1. CaCoGa4 (001) (Pmma), 6.8 Å thick film: GGA-PBEsol surface energy per unit area 1.05 J/m2
2. MgScHf (100) (P4/nmm), 11.1 Å thick film: BEEF-vdW (remark: doubtful: it includes the strain energy of another functional's geometry) surface energy per unit area 1.41 J/m2
3. Li2SnF6 (001) (P4_2/mnm), 9.2 Å thick film: GGA-PBEsol surface energy per unit area 0.24 J/m2
4. Cu2AsO4 (I4_1/amd), Si-for-As substitution, 1 out of 4: r²SCAN unit-cell edge length a 5.561 Å, c lattice constant 10.11 Å, mean distance between the dopant and its 4 nearest neighbours 1.645 Å, volume change per atom -1.734 %
5. Ca2Zn3Ga4Sn (C222), Ni-for-Zn substitution (8-fold site), 1 out of 9: HISS density of states within about 0.4 eV of the Fermi energy 0.199 states/eV per atom
6. Hf6N2O (P-31m), neutral Hf vacancy, 27-atom cell, from the pure elements: r²SCAN-L (remark: doubtful: it includes the strain energy of another functional's geometry) formation energy E_f 3.40 eV
7. CoNi4 (001) (I4/m), 3.5 Å thick film: DFT-LDA magnetization M 0.90 μB/atom
8. SrPb3Ge2Se8 (C2): r²SCAN ρ 6.095 g/cm3, mean NN distance 2.547 Å, unit-cell edge length a 10.44 Å, unit-cell parameter b 7.527 Å, c lattice constant 10.31 Å, lattice parameter β (conventional cell) 91.10 degrees
9. InGa2P3 (Pmn2_1), Ge-for-P substitution (next to 1 Ga and 3 In), 1 out of 12: r²SCAN unit-cell edge length a 3.918 Å, unit-cell parameter b 12.03 Å, c lattice constant 5.638 Å, mean distance between the dopant and its 4 nearest neighbours 2.537 Å, volume change per atom 0.799 %
10. Cd3SSe2 (Cc), (010) surface, 19.1 Å film: r²SCAN CBM depth below vacuum 4.53 eV
11. CsVS2O8 (P-3), neutral Li interstitial, 36-atom supercell: r²SCAN greatest distance moved by any host atom 0.059 Å
12. La2SbSe (P4/mmm): HSE density of states within about 0.4 eV of the Fermi energy 0.329 states/eV per atom
13. HgSnS (11-20) (P3m1), 5.9 Å thick film: DFT-LDA CBM depth below vacuum 3.79 eV
14. CaScSe2 (100) (P4/nmm), 9.9 Å thick film: r²SCAN+rVV10 (remark: doubtful) density of states within about 0.2 eV of the Fermi energy 0.611 states/eV per atom
15. Cs2PbF2Cl2 (I4/mmm), (100) surface, 4.9 Å film: MS-B86bl (remark: doubtful: it includes the strain energy of another functional's geometry) surface energy per unit area 0.09 J/m2
16. Sr2MnRh4Sb3 (P-4m2): HSE (remark: not the ground state) density of states within about 0.4 eV of the Fermi energy 0.453 states/eV per atom, spin polarization near the Fermi level -5.50 %, largest on-site spin moment 4.418 μB
17. BaSr (001) (Fd-3m), 9.6 Å thick film: GGA-PBEsol vacuum work function 2.45 eV
18. YSO (110) (Cmce), 5.1 Å thick film: HISS+SOC theoretical direct band gap 3.884 eV
19. juangodoyite Na2CuC2O6: HSE (remark: doubtful) theoretical largest energy gap near the Fermi level 3.739 eV
20. CaRhAsF (P4/nmm), neutral F vacancy, supercell size: 32 atoms, reference: pure elements: HSE (remark: doubtful: it includes the strain energy of another functional's geometry) formation energy E_f 5.93 eV
21. BaSrCdAs2 (100) (Cmc2_1), 9.0 Å thick film: HSE valence band maximum below the vacuum level 3.89 eV
22. Au5Ag (P4/mmm), Cu-for-Ag substitution, 1 out of 4: r²SCAN+rVV10 substitution energy 0.27 eV
23. Na2HgSe2 (110) (I4/mmm), 9.0 Å thick film: GGA-PBEsol surface energy per unit area 0.15 J/m2
24. Y4CS3 (I4/mmm), (100) surface, 5.4 Å film: GGA-PBEsol surface energy per unit area 0.74 J/m2